- CH₂CHCH(CH₂)O on Mo(110): r2SCAN+rVV10//rev-vdW-DF2 (remark: the same calculation in rev-vdW-DF2 missed its lab check) formation energy taking CH₄(g), H₂O(g) and H₂(g) as reference states 2.14 eV
- cyclo-C(CHC)CH(O)CCHCHCH_ads at the Ru(101̄5) surface: RPBE//rev-vdW-DF2 (remark: the same calculation in rev-vdW-DF2 missed its lab check) formation energy taking CH₄(g), H₂O(g) and H₂(g) as reference states 11.00 eV
- F_O in a-InGaZnO₄, at an O site originally bonded to Ga at 1.93 Å, Zn at 1.95 Å, Ga at 1.97 Å, Fermi level at the conduction band minimum, against ½F2 and ½O2: HSE06 (relaxed in HSE06) (remark: a learned potential made the glass; not checked against measurements; one site in one model; includes a lasting rearrangement of the glass) defect formation energy, q = -1 0.30 eV